Calculated properties

crystal, symmetry, theory, remark, formation energy [eV/atom]
Y3GaAl3P7, "R3m, No. 160", r²SCAN, -, -0.83
SAsF3, "Pnma, No. 62", rev-vdW-DF2, doubtful: it relaxed to a cell whose proportions differ from the given one's by over 8%, -0.74
Ir5Co7, "P3m1, No. 156", MACE-MPA-0 (machine-learned potential), not the ground state, 0.04
CaGaIn, "P63/mmc, No. 194", r²SCAN, doubtful: it relaxed to a cell whose proportions differ from the given one's by over 8%, -0.49
FeCo4Ga, "C2/m, No. 12", r²SCAN, doubtful: it includes the strain energy of another functional's geometry, -0.12
Nb7Mn, "I4/mmm, No. 139", HSE06, -, 0.22
TiVCr, "Imma, No. 74", r²SCAN, -, 0.30
Y2Co5Sb2, P4/mmm, PBEsol, -, -0.11